First-principles data

Co2MnSn (P4/mmm), germanium-for-tin substitution, 25% Ge-doped | r²SCAN | density of states within about 0.4 eV of the Fermi level 0.615 states/eV per atom | spin polarisation near the Fermi level 3.41 % | net spin moment of the cell 20.22 μB | largest spin moment on one atom 3.367 μB